Calculated properties

[transition-state theory on ωB97M-V//r²SCAN+rVV10] amorphous HfO2 film surface with an areal OH density of 6.7/nm², butylsilane adsorbed, 1.19 nm² periodic slab, gas held at 10 Pa (remark: not checked against measurements; one patch of a glass that a learned potential made): log10 of the equilibrium site occupancy (fraction of sites) by the intact molecule at 250 °C, neglecting reactions = -4.9
[transition-state theory on optB88-vdW//r²SCAN+rVV10] clean TiN(100), bis(acetylacetonato)dioxomolybdenum adsorbed on a full inhibitor layer of butanethiol (bound by BuSH → C4H9S* + ½ H2; 5.6 per nm²), 1.78 nm² periodic slab, gas held at 10 Pa (remark: not checked against measurements; its electronic state is in doubt; the reference layer relaxed to a lower form; with estimated vibrations): log10 of the equilibrium site occupancy (fraction of sites) by the intact molecule at 250 °C, neglecting reactions = -7.6